Calculated properties

BaTaO3 (Pm-3m, cubic) | r2SCAN meta-GGA | volume 14 Å³ per atom
ordered Ba0.5Sr0.5AgAuSnSe4 (P2, monoclinic) | PET-OMat-S (machine-learned potential) | volume 29 Å³ per atom
Ti3Ir2CuGaAl2 (Amm2, orthorhombic) | r2SCAN+SOC | volume 15 Å³ per atom
Ag2ClBr (Fmm2) | HSE06 hybrid DFT | volume 33 Å³ per atom
YAu2Ga2 (I4/mmm, tetragonal) | r2SCAN+SOC | volume 20 Å³ per atom
SrLa7 (Immm, orthorhombic) | DFT (PBEsol) | volume 36 Å³ per atom
CsCl-type CaPd (Pm-3m) | r2SCAN+D3(BJ)-ATM | volume 21 Å³ per atom
InAl3P4 (Pmm2) | DFT (PBEsol) | volume 22 Å³ per atom